Calculated properties

r²SCAN+rVV10 run on K3MgH5 in I4/mcm, no. 140 finished: density = 1.49 g/cm³, energy above competing phases = 43 meV/atom, cohesive energy = 2.12 eV/atom
r2SCAN run on ScTiRh2 in Fm-3m, no. 225, (110) face finished: surface energy = 1.5 J/m2
an optimally tuned hybrid with spin-orbit coupling run on double perovskite Ba2LuNbO6 finished: calculated band gap = 5.0 eV
PBE run on ScTi2AlGe in I4/mmm, no. 139 finished: volume = 18 Å³/atom